{"compound": "intermediate for Mo-O bond breaking in MoO3 wet etching by aqueous Cl⁻ (cluster model MoO2(OH)-OMoO2OH)", "system": "3 further explicit waters, etchant at 1 mol/L, a path on which the metal first binds the new group; at this point: with the bond whole and a new group other than water on the metal", "method": "ωB97M-V/SMD//B3LYP-D4", "Mo-Cl Wiberg bond order (new bond)": 0.56}